First-principles data

According to r²SCAN+rVV10, the removal of one surface atom as W(g) on H-adsorbed W(110) (θ = 4.7 H/nm², initially adsorbate-free surface) (simulation cell with a 0.85 nm² cross-section parallel to the surface) (remark: not checked against measurements; an upper bound) has an E_removal (easiest site found, any ligands from the surface) of 9.99 eV.
At the HSE06//r²SCAN+rVV10 level, the removal of one surface atom as MoO3(g) on O-substituted monolayer MoS₂ (8.6 S replaced per nm², 2 O per replaced S) (simulation cell with a 1.40 nm² cross-section parallel to the surface) (remark: not checked against measurements; a rebuilt layer, which a real surface needn't reach; an upper bound) shows an E_removal (easiest site found, any ligands from the surface) of 4.11 eV.
At the HSE06//r²SCAN+rVV10 level, the removal of one surface atom as AsCl3(g) on Cl adsorbed on clean GaAs(110), coverage 4.4 nm⁻² (simulation cell with a 1.35 nm² cross-section parallel to the surface) (remark: not checked against measurements; a rebuilt layer, which a real surface needn't reach; an upper bound) shows an E_removal (easiest site found, any ligands from the surface) of 5.20 eV.
According to HSE06//r²SCAN+rVV10, the removal of one surface atom as SiF4(g) on α-cristobalite SiO2(101) with 4.9 F per nm², after replacing 1.8 O per nm² by 2 F each (1.63 nm² cell) (remark: not checked against measurements; an upper bound) has an E_removal (easiest site found, any ligands from the surface) of 2.03 eV.
According to rev-vdW-DF2//r²SCAN+rVV10, the removal of one surface atom as H2O(g) on restructured clean m-HfO₂(001) after adsorption of 11.4 HCl molecules per nm² (simulation cell with a 1.05 nm² cross-section parallel to the surface) (remark: not checked against measurements; a rebuilt layer, which a real surface needn't reach; an upper bound) has an E_removal (easiest site found, any ligands from the surface) of 0.92 eV.
According to RPBE//r²SCAN+rVV10, the removal of one surface atom as PtCl2(g) on Cl-adsorbed Pt(110) (θ = 9.2 Cl/nm², initially adsorbate-free surface) (simulation cell with a 0.87 nm² cross-section parallel to the surface) (remark: not checked against measurements; an upper bound) has an E_removal (easiest site found, any ligands from the surface) of 0.91 eV.
At the r²SCAN+rVV10 level, the removal of one surface atom as ZrF4(g) on initially bare monoclinic ZrO₂ (-111) surface after exchanging 10.5 O nm⁻² for 2 F apiece (simulation cell with a 1.33 nm² cross-section parallel to the surface) (remark: not checked against measurements; a rebuilt layer, which a real surface needn't reach; an upper bound) shows an E_removal (easiest site found, any ligands from the surface) of 2.61 eV.
At the rev-vdW-DF2//r²SCAN+rVV10 level, the removal of one surface atom as InF3(g) on initially bare bixbyite In₂O₃(111) surface after replacement of 10.1 O/nm² with F (2 F per O replaced) (simulation cell with a 1.78 nm² cross-section parallel to the surface) (remark: not checked against measurements; a rebuilt layer, which a real surface needn't reach; an upper bound) shows an E_removal (easiest site found, any ligands from the surface) of 2.86 eV.
At the rev-vdW-DF2//r²SCAN+rVV10 level, the removal of one surface atom as CuBr(g) on Br-adsorbed Cu(110) (θ = 5.6 Br/nm², initially adsorbate-free surface) (simulation cell with a 0.72 nm² cross-section parallel to the surface) (remark: not checked against measurements; an upper bound) shows an E_removal (easiest site found, any ligands from the surface) of 3.77 eV.
At the RPBE//r²SCAN+rVV10 level, the removal of one surface atom as SiH2(g) on clean (2×2) adatom-reconstructed Si(111) surface, with rest atoms, after uptake of 3.9 H atoms/nm² (simulation cell with a 1.53 nm² cross-section parallel to the surface) (remark: not checked against measurements; an upper bound) shows an E_removal (easiest site found, any ligands from the surface) of 4.56 eV.
According to HSE06//r²SCAN+rVV10, the removal of one surface atom as CF2(g) on initially unpassivated, dimerized diamond (100) in the symmetric (2×1) structure, after adsorbing 4.0 fluorine atoms per nm² (simulation cell with a 1.01 nm² cross-section parallel to the surface) (remark: not checked against measurements; an upper bound; r2SCAN+rVV10's magnetism here may be an artefact) has an E_removal (easiest site found, any ligands from the surface) of 8.44 eV.
At the RPBE//r²SCAN+rVV10 level, the removal of one surface atom as YCl3(g) on initially bare bixbyite Y₂O₃(111) surface after replacement of 4.6 O/nm² with Cl (2 Cl per O replaced) (simulation cell with a 1.94 nm² cross-section parallel to the surface) (remark: not checked against measurements; a rebuilt layer, which a real surface needn't reach; an upper bound) shows an E_removal (easiest site found, any ligands from the surface) of 1.58 eV.